Calculated properties

GGA-PBE gives cubic ordered Sc0.75Al0.25N [#221] (remark: doubtful: it includes the strain energy of another functional's geometry) a mixing energy relative to ScN and AlN in the Fm-3m structure of 123.0 meV/atom.